Simulation summary

When TaIrSi2 in Pmn21 (+3% biaxial strain in the (001) plane, other dimensions held) is calculated with DFT (PBE), the mean distance to the nearest neighbour is 2.555 Å, the shortest distance from Si to its first shell of neighbours is 2.510 Å and the longest distance from Si to its first shell of neighbours is 2.814 Å. When LaRu3Sn2 in P6/mmm is calculated with PET-OMat-S (machine-learned potential), the lowest optical phonon at the zone centre (negative if imaginary) is -93.31 cm⁻¹. We ran DFT-LDA on Ge2Bi2Te5 in Cm and found that its volume is 31.0 Å³ per atom. We ran hybrid DFT (HSE06) on an atomically thin sheet of InSbS3 (remark: doubtful) and found that its ionization energy is 6.63 eV. When GaAs in P63/mmc is calculated with DFT-LDA (remark: doubtful: it includes the strain energy of another functional's geometry), the energy relative to the zinc blende structure is 304.0 meV/atom. We ran HSE06@PBE on Cs3ZnCl5 in I4/mcm (on the lattice of Rb3ZnCl5) and found that its theoretical smallest direct gap is 6.059 eV. We ran DFT (PBEsol) on Li6NSb in P-6m2 and found that its lattice constant a is 4.240 Å, its lattice constant c is 7.330 Å, its density is 2.581 g/cm³ and its mean distance to the nearest neighbour is 2.242 Å. We ran DFT (PBEsol) on cubic Laves phase YAl2 and found that its density of states within about 0.2 eV of the Fermi level is 0.595 states/eV per atom, its shear modulus (Hill average) is 63.50 GPa, its Young's modulus (Hill average) is 151.5 GPa, its elastic constant C11 is 179.1 GPa, its elastic constant C12 is 33.74 GPa and its elastic constant C44 is 58.03 GPa. As measured, YAl2 (Fd-3m) has a C11 of 171 GPa. When PtCuAl in F-43m is calculated with EAM (force field), the shear modulus (Hill average) is 5.83 GPa, the Young's modulus (Hill average) is 17.25 GPa, the elastic constant C11 is 159.0 GPa, the elastic constant C12 is 128.2 GPa and the elastic constant C44 is 2.62 GPa. When PbRu3O8 in C2/m (-2% uniaxial strain along [001]) is calculated with DFT (PBEsol), the longest distance from O to its first shell of neighbours is 2.353 Å and the mean transverse strain is 0.904 %. We ran vdW-DF-cx on InAlTe3 in Cm and found that its theoretical band gap is 0.00 eV. We ran PBE+D3(BJ) on WTaS4 in P21/m (at 6 GPa) and found that its volume is 16.8 Å³ per atom. We ran LAK on SnPb4Ge5 in I-4 and found that its formation energy is 0.17 eV per atom. When rock-salt ZrN in Fm-3m is calculated with vdW-DF-cx (remark: without LO-TO splitting), the highest zone-center phonon is 502 cm⁻¹. When FeCo3 in Pm-3m is calculated with DFT (r2SCAN), the volume is 11.1 Å³ per atom. We ran DFT-LDA on MoPtSi in I4mm (on the lattice of MoGeSi) and found that its theoretical band gap is 0.00 eV.